DFT results

Calculations on Si→In substitution at the MoSi₂(110)/Si(111) junction interface (1.95×10¹⁴ atoms/cm²) with HSE06 (remark: the contact is strongly strained; an idealized interface; the same calculation in r2SCAN failed its lab check) yield an energy relative to the main interface site (in place of Si, in the interior of Si) of 1.47 eV, an energy relative to the main interface site (in place of Si, in the third atomic layer of Si) of 1.19 eV, an energy relative to the main interface site (in place of Si, in the interface) of 0.00 eV, an energy relative to the main interface site (in place of Si, in the first atomic layer of MoSi2) of 0.00 eV and an energy relative to the main interface site (in place of Si, in the interior of MoSi2) of 2.56 eV. Calculations on c-BN(001) with a ZrRu overlayer with r²SCAN yield an interface energy of 3.06 J/m².